## SnGeC<sub>3</sub> [R3m]
r²SCAN+SOC results
remark: doubtful: it includes the strain energy of another functional's geometry
E<sub>form</sub>: 1.0 eV per atom

## TaMo2S3Se3 [P3m1]
DFT (LDA) results
remark: doubtful: it includes the strain energy of another functional's geometry
E<sub>form</sub>: -0.9 eV per atom

## Al2PAs [R3m]
DFT-PBEsol results
E<sub>form</sub>: -0.5 eV per atom

## Ru<sub>3</sub>PtNi<sub>3</sub>Ge<sub>4</sub> [P3m1]
RPBE results
remark: doubtful: it includes the strain energy of another functional's geometry
E<sub>form</sub>: 0.0 eV per atom

## SnC [P-6m2]
PET-MAD-S 1.6 (machine-learned potential) results
remark: doubtful: it includes the strain energy of another functional's geometry
E<sub>form</sub>: 1.6 eV per atom

## ordered Ge<sub>0.5</sub>Si<sub>0.5</sub>O<sub>2</sub> [P-42<sub>1</sub>m]
TPSS results
E<sub>form</sub>: -2.2 eV per atom

## Ba<sub>2</sub>ZrTaO<sub>6</sub> [P4/mmm]
DFT-PBE results
E<sub>form</sub>: -3.1 eV per atom

## Mo3ReS8 [Pmm2]
PBE+D3(BJ) results
E<sub>form</sub>: -0.9 eV per atom

## Nb<sub>3</sub>Rh<sub>3</sub>Co<sub>2</sub> [Pbam]
DFT-PBE results
E<sub>form</sub>: -0.3 eV per atom

## PdNiAuZn [P4<sub>2</sub>22]
DFT-PBEsol results
E<sub>form</sub>: -0.2 eV per atom

## ordered Ta<sub>0.375</sub>Nb<sub>0.625</sub>N [P3m1]
PET-OMat-S (machine-learned potential) results
E<sub>form</sub>: -1.2 eV per atom

## KLaSn<sub>2</sub>O<sub>6</sub> [Fm-3m]
r²SCAN+rVV10 results
remark: doubtful: it includes the strain energy of another functional's geometry
E<sub>form</sub>: -2.4 eV per atom

## ordered In<sub>0.5</sub>Al<sub>0.5</sub>P<sub>0.5</sub>Sb<sub>0.5</sub> [R3m]
PET-OMat-S (machine-learned potential) results
E<sub>form</sub>: -0.2 eV per atom

## MgCdZn2O4 [C2], C2 order
DFT-PBE results
remark: doubtful: it relaxed to a cell whose proportions differ from the given one's by over 8%
E<sub>form</sub>: -1.6 eV per atom

## W<sub>2</sub>Fe<sub>4</sub>O<sub>9</sub> [P-3c1]
PBE+U results
E<sub>form</sub>: -1.6 eV per atom

## InB<sub>3</sub>N<sub>2</sub>P<sub>2</sub> [Imm2]
PBE+D3(BJ) results
E<sub>form</sub>: 0.1 eV per atom